Computed values

compound & system & functional & remark & mean internuclear distance r of the bonds taking part in the stretch [angstrom] \\
\hline
α-cristobalite SiO2(101) slab bearing 4.9 single silanols (≡Si-OH) per square nanometer of surface & band of the antisymmetric C-H stretch of CH3 bonded to Ga (4 modes per cell) at the reacting site after the step O-SiMe3* + GaMe3 → O-GaMe2* + SiMe4 (earlier: SiMe3(NMe2) binds at O-H and loses NMe2 as HNMe2), 1.6 nm² cell & rev-vdW-DF2 & the product may have lower forms & 1.100 \\